First-principles data

Task: estimate the DFT-r2SCAN result for monoclinic Ni3Pd4Ta2 (C2/m).
Answer: volume 14 Å³ per atom

Q: What does DFT-r2SCAN give for hexagonal Ga3RhSi2Y3 (P-62m)?
A: The main component Vzz of the EFG tensor at Y is 2.50 ×10²¹ V/m², the quadrupole asymmetry parameter for yttrium is 0.70, the main component Vzz of the EFG tensor at Rh is 4.80 ×10²¹ V/m², the quadrupole asymmetry parameter for rhodium is 0.00, the main component Vzz of the EFG tensor at Ga is -9.13 ×10²¹ V/m² and the quadrupole asymmetry parameter for gallium is 0.23.